At the r²SCAN level, orthorhombic Mg2GeSiN4 [Pmn21] shows a shear elastic modulus of 93 GPa and a modulus of elasticity of 236 GPa.
According to r²SCAN, orthorhombic Pd3Ag4 [Immm] has a r2SCAN resistivity of a square wire of width 8 nm at 300 K, including any spin-orbit correction of 10.9 μΩ·cm, an electron transport relaxation time τ_tr at 300 K (Drude model, r2SCAN, incl. any SOC correction) of 52.5 fs, a phonon-limited resistivity at 77 K from the Ziman formula (r2SCAN, including any spin-orbit correction) of 0.43 μΩ·cm, an intraband plasma energy at the r2SCAN level of 6.19 eV, a r2SCAN phonon-limited temperature coefficient of resistivity α at 300 K with any correction for spin-orbit coupling of 0.352 % per K and a resistivity along the most resistive direction divided by that along the least resistive (r²SCAN, any spin-orbit correction included) of 1.74.
According to r²SCAN, the (110) facet of tetragonal Cu2MgGeTe4 [I-42m] (remark: may be polar) has a specific surface energy of 0.4 J/m^2.
At the r2SCAN+U with the gap of HSE06, with independent particles level, rhombohedral SrNi4O8 [R-3m] shows an imaginary refractive index k of the film at 248 nm of 1.62 and a film refractive index at 248 nm of 2.00.
According to r2SCAN+rVV10, tetragonal CuAl2AsSe2 [I-4m2] has a κ_L along a at 300 K (BTE, r2SCAN) of 10.83 W m-1 K-1, a κ_L along b at 300 K (r2SCAN, phonon BTE) of 10.83 W m-1 K-1, a κ_ph ∥ c (300 K, BTE, r2SCAN) of 5.22 W m-1 K-1, a κ-weighted median phonon MFP (r2SCAN, BTE, 300 K) of 90.2 nm, an isotopically pure average lattice thermal conductivity at 300 K (r2SCAN, BTE) of 9.10 W m-1 K-1 and a four-phonon scattering fraction for heat-carrying modes at 300 K from the Boltzmann transport equation with r2SCAN of 17.3 %.
At the r2SCAN+rVV10 level, wurtzite GeC [P63mc] shows a density ρ of 5.94 g cm⁻³ and a cohesive energy of the solid of 5.54 eV atom⁻¹.
According to r²SCAN, monoclinic Sr4SnN4 [P21/c] has a heat of formation of -0.7 eV atom⁻¹.
According to r²SCAN, orthorhombic YAs5O14 [Pnma] has a heat of formation of -1.6 eV atom⁻¹.
At the HSE06 level, perovskite YCrO3 shows a calculated minimum direct band gap of 4.51 eV.
According to r²SCAN, the (01-18) facet of rhombohedral GdSbTe3 [R3m] has a specific surface energy of 0.3 J/m^2.
According to G0W0 with spin-orbit coupling, orthorhombic BaSrZr2O6 [Cmmm] has a calculated band gap of 5.2 eV.
At the r²SCAN level, hexagonal Mg2Pt3O8 [P63mc] shows a bulk modulus K of 145 GPa.
According to r2SCAN+rVV10, orthorhombic Y4InTe3 [Cmmm] has an average interband ε_2 from 800 to 2500 nm of 14.8, a mean absorption cross section per unit volume of a small sphere in water at wavelengths from 700 to 1350 nm of 10.0 μm² per μm³ and a mean absorption cross section per unit volume of a small sphere in water at wavelengths from 400 to 700 nm of 20.3 μm² per μm³.
According to r2SCAN+rVV10, monoclinic CdC2O4 [P21/c] has a shear elastic modulus of 29 GPa and a modulus of elasticity of 75 GPa.
At the r2SCAN+rVV10 level, the (10-1) facet of monoclinic Bi2ScS4Br [C2/m] shows a valence band maximum below the vacuum level of 6.6 eV.
At the r²SCAN level, the (110) facet of layered perovskite Sr2TiO4 shows a specific surface energy of 1.0 J/m^2.
According to r²SCAN, antiperovskite Nd3TlC has a bulk modulus K of 67 GPa.
According to HSE06, orthorhombic Li2CrO4 [Pmn21] has a double refraction at 193 nm calculated from HSE06 hybrid-functional bands of 0.206 and an index of refraction at λ = 193 nm (HSE06) of 2.18.
At the r²SCAN level, rhombohedral CaMnF6 [R-3] shows a ν of the most intense IR absorption of 593 cm-1, an integrated molar absorption coefficient of the strongest IR line of 1321 km/mol per formula unit, a total IR intensity per unit volume of 25.46 km/mol per Å³, an IR intensity ratio I_max/ΣI of 47 % and a highest Γ-point phonon frequency without LO–TO splitting of 631 cm-1.
According to PBE0, tetragonal DyNbO4 has a volume of 12 Å³ per atom.
According to perturbation theory (r2SCAN), hexagonal Ba3Co(CN)3 [P63/m] has an electronic relative permittivity ε_el provided to AMSET of 6.2.
According to r2SCAN+rVV10, triclinic Sc4Ga4O11 [P1] has a heat of formation of -2.8 eV atom⁻¹.
According to r²SCAN, CaScPt2 [P4/mmm] has a magnetization M of 0.0 Bohr magnetons per atom.
According to r²SCAN, tetragonal La5GaSn2 [I4/mcm] has a magnetization M of 0.3 Bohr magnetons per atom.